Calculated properties

## BaAg$_2$GeSSe$_3$ (space group P1, triclinic), +2% strain along the [100] axis, no transverse cell relaxation
HSE06 results
remark: without LO-TO splitting
ω$_{max}$(Γ): 370 cm⁻¹

## WNi$_4$Cu (space group F$\bar{4}$3m, cubic)
HSE06 results
D(E) averaged from about 0.2 eV below to about 0.2 eV above E$_F$: 0.690 states/eV per atom

## KLi$_2$As (space group Pmmn, orthorhombic)
r2SCAN results
formation energy: -0.72 eV per atom

## TaMoSi$_3$C$_5$ (space group R3m, rhombohedral)
HSE12s results
average volume per atom: 11.5 Å3/atom

## NaYSSe (space group R3m, rhombohedral)
PBEsol results
hole conductivity effective mass (directional harmonic mean): 0.498 m0

## MoRu (space group Pmmn, orthorhombic)
r2SCAN+rVV10 results
formation energy: 0.14 eV per atom

## WSi2C3 (space group Imm2), +0.75% uniaxial strain along [001]
r2SCAN results
unit-cell parameter a: 3.029 Å
b-axis lattice constant: 9.579 Å
lattice constant c: 4.647 Å
crystallographic density D$_x$: 6.798 g/cc
average nearest-neighbor distance: 1.905 Å
shortest Si nearest-neighbour distance: 1.877 Å

## AgPdSn$_2$ (space group P4/mmm, tetragonal)
LDA results
remark: doubtful: it relaxed to a cell whose proportions differ from the given one's by over 8%
D(E) averaged from about 0.2 eV below to about 0.2 eV above E$_F$: 0.366 states/eV per atom
Fermi velocity averaged over the Fermi surface: 9.241 10⁵ m/s

## TiFeCoSi (space group F$\bar{4}$3m, cubic), -0.75% (001) biaxial strain
MACE-MPA-0 (machine-learned potential) results
strain energy: 1.640 meV atom⁻¹
average in-plane stress (σ$_{xx}$ + σ$_{yy}$)/2 (tensile > 0): -3.069 GPa

## CaBiS$_3$ (space group C2/m, monoclinic)
r2SCAN results
crystallographic density D$_x$: 4.190 g/cc
average nearest-neighbor distance: 2.554 Å
unit-cell parameter a: 14.20 Å
b-axis lattice constant: 5.365 Å
lattice constant c: 8.077 Å
lattice parameter β (conventional cell): 117.2 degrees

## CdZn3Se2Te2 (space group R3m), +0.75% uniaxial strain along [11-20]
HSE06 results
remark: without LO-TO splitting
ω$_{max}$(Γ): 222 cm⁻¹

## Mo$_5$Pt$_3$ (space group Cmmm, orthorhombic)
PET-MAD-S 1.6 (machine-learned potential) results
formation energy: -0.19 eV per atom